Computed values

Within LDA, zinc-blende BeS (space group F-43m) is found to have a volume per atom of 13.9 A^3/atom.
YGaO₂S (space group P4mm) was studied in PBEsol, where its volume per atom equals 15.2 A^3/atom.
ordered Ge₀.₅Si₂.₅N₄ (space group F4̄3m) (uniaxially strained by -0.8% along [111]) was studied in PBEsol, where its volume per atom equals 8.5 A^3/atom.
Ag₂HgSnSTe₃ (space group Cm) was studied in SG4, where its volume per atom equals 30.2 A^3/atom.
Within PBEsol, TiAuAl (space group F-43m) is found to have a volume per atom of 18.3 A^3/atom.
ordered Mg₀.₅Cd₀.₅O (space group I4̄2d) (at 12 GPa) was studied in r2SCAN, where its volume per atom equals 11.7 A^3/atom.
AgCoP (space group F4̄3m) was studied in rev-vdW-DF2, where its volume per atom equals 14.7 A^3/atom.
Within r²SCAN+D3(BJ)-ATM, VW₂CN₂ (space group C2) is found to have a volume per atom of 9.7 A^3/atom.
full-Heusler TiCo₂Si was studied in AM05, where its volume per atom equals 11.4 A^3/atom.
Within PBEsol, TaV₃Ga₂C₂ (space group P3m1) is found to have a volume per atom of 12.2 A^3/atom.
Mg₂ZnPb₃Se₃Te₃ (space group P31m) was studied in HSE06, where its volume per atom equals 31.1 A^3/atom.
C₅N₄ (space group R3c) (at 1.5 GPa) was studied in MACE-MPA-0+D3(BJ) (machine-learned potential), where its volume per atom equals 13.3 A^3/atom.